Calculations on p-type conduction in AlNb$_3$(PO$_4$)$_6$ (R3) with HSE06 + spin-orbit coupling (remark: The holes are so heavy that they may hop rather than move in bands, which the calculation assumes) yield a Seebeck coefficient at 600 K (doping 1e+18 per cm³) of 795 μV/K, a Seebeck coefficient at 600 K (doping 1e+19 per cm³) of 596 μV/K, a Seebeck coefficient at 600 K (doping 1e+20 per cm³) of 398 μV/K and a Seebeck coefficient at 600 K (doping 1e+21 per cm³) of 201 μV/K. With r2SCAN + spin-orbit coupling, we obtain for p-type conduction in WTe$_2$ (P-6m2) (remark: The undoped crystal's own electrons and holes change the coefficient by 10 μV/K or more up to 10¹⁹ per cm³ at 900 K, and the second set's often at heavier doping and lower temperature too. Those values hang on the gap, and on giving electrons and holes the same relaxation time. r2SCAN usually makes a gap too narrow. HSE06 gives these bands a gap of 0.97 eV) a Seebeck coefficient at 600 K (doping 1e+18 per cm³) of 559 μV/K, a Seebeck coefficient at 600 K (doping 1e+19 per cm³) of 368 μV/K, a Seebeck coefficient at 600 K (doping 1e+20 per cm³) of 183 μV/K and a Seebeck coefficient at 600 K (doping 1e+21 per cm³) of 60 μV/K. Calculations on p-type conduction in ordered Cd$_{0.5}$Zn$_{0.5}$Te (P3m1) with r2SCAN + spin-orbit coupling yield a Seebeck coefficient at 600 K (doping 1e+18 per cm³) of 510 μV/K, a Seebeck coefficient at 600 K (doping 1e+19 per cm³) of 319 μV/K, a Seebeck coefficient at 600 K (doping 1e+20 per cm³) of 165 μV/K and a Seebeck coefficient at 600 K (doping 1e+21 per cm³) of 57 μV/K. With HSE06 + spin-orbit coupling, we obtain for p-type conduction in PtSe$_2$ (R-3m) a Seebeck coefficient at 600 K (doping 1e+18 per cm³) of -41 μV/K, a Seebeck coefficient at 600 K (doping 1e+19 per cm³) of 344 μV/K, a Seebeck coefficient at 600 K (doping 1e+20 per cm³) of 192 μV/K and a Seebeck coefficient at 600 K (doping 1e+21 per cm³) of 55 μV/K. Calculations on n-type carriers in K$_2$Cd(N$_3$)$_4$ (C2/m) with HSE06 + spin-orbit coupling yield a Seebeck coefficient at 600 K (doping 1e+18 per cm³) of -742 μV/K, a Seebeck coefficient at 600 K (doping 1e+19 per cm³) of -544 μV/K, a Seebeck coefficient at 600 K (doping 1e+20 per cm³) of -345 μV/K and a Seebeck coefficient at 600 K (doping 1e+21 per cm³) of -139 μV/K. With r2SCAN + spin-orbit coupling, we obtain for n-type carriers in Bi$_4$In$_2$S$_9$ (P-3c1) (remark: The undoped crystal's own electrons and holes change the coefficient by 10 μV/K or more up to 10¹⁹ per cm³ at 900 K, and the second set's often at heavier doping and lower temperature too. Those values hang on the gap, and on giving electrons and holes the same relaxation time. r2SCAN usually makes a gap too narrow. HSE06 gives these bands a gap of 0.86 eV) a Seebeck coefficient at 600 K (doping 1e+18 per cm³) of -473 μV/K, a Seebeck coefficient at 600 K (doping 1e+19 per cm³) of -285 μV/K, a Seebeck coefficient at 600 K (doping 1e+20 per cm³) of -131 μV/K and a Seebeck coefficient at 600 K (doping 1e+21 per cm³) of -61 μV/K. With HSE06 + spin-orbit coupling, we obtain for n-type carriers in BN (F-43m) a Seebeck coefficient at 600 K (doping 1e+18 per cm³) of -563 μV/K, a Seebeck coefficient at 600 K (doping 1e+19 per cm³) of -366 μV/K, a Seebeck coefficient at 600 K (doping 1e+20 per cm³) of -179 μV/K and a Seebeck coefficient at 600 K (doping 1e+21 per cm³) of -52 μV/K. With HSE06 + spin-orbit coupling, we obtain for n-type carriers in Cs$_4$Mg$_3$H$_{10}$ (Cmce) a Seebeck coefficient at 600 K (doping 1e+18 per cm³) of -588 μV/K, a Seebeck coefficient at 600 K (doping 1e+19 per cm³) of -391 μV/K, a Seebeck coefficient at 600 K (doping 1e+20 per cm³) of -208 μV/K and a Seebeck coefficient at 600 K (doping 1e+21 per cm³) of -74 μV/K. With HSE06 + spin-orbit coupling, we obtain for n-type carriers in Ba$_2$LuSbO$_6$ (Fm-3m) a Seebeck coefficient at 600 K (doping 1e+18 per cm³) of -451 μV/K, a Seebeck coefficient at 600 K (doping 1e+19 per cm³) of -257 μV/K and a Seebeck coefficient at 600 K (doping 1e+20 per cm³) of -96 μV/K. With HSE06 + spin-orbit coupling, we obtain for holes in VOF3 (P21/c) (remark: The holes are so heavy that they may hop rather than move in bands, which the calculation assumes) a Seebeck coefficient at 600 K (doping 1e+18 per cm³) of 869 μV/K, a Seebeck coefficient at 600 K (doping 1e+19 per cm³) of 670 μV/K, a Seebeck coefficient at 600 K (doping 1e+20 per cm³) of 472 μV/K and a Seebeck coefficient at 600 K (doping 1e+21 per cm³) of 273 μV/K. With r2SCAN + spin-orbit coupling, we obtain for p-type conduction in CsClO$_3$ (R3m) a Seebeck coefficient at 600 K (doping 1e+18 per cm³) of 764 μV/K, a Seebeck coefficient at 600 K (doping 1e+19 per cm³) of 566 μV/K, a Seebeck coefficient at 600 K (doping 1e+20 per cm³) of 368 μV/K and a Seebeck coefficient at 600 K (doping 1e+21 per cm³) of 178 μV/K. Calculations on holes in AlCl3 (C2/m) with r2SCAN + spin-orbit coupling yield a Seebeck coefficient at 600 K (doping 1e+18 per cm³) of 761 μV/K, a Seebeck coefficient at 600 K (doping 1e+19 per cm³) of 563 μV/K, a Seebeck coefficient at 600 K (doping 1e+20 per cm³) of 368 μV/K and a Seebeck coefficient at 600 K (doping 1e+21 per cm³) of 193 μV/K.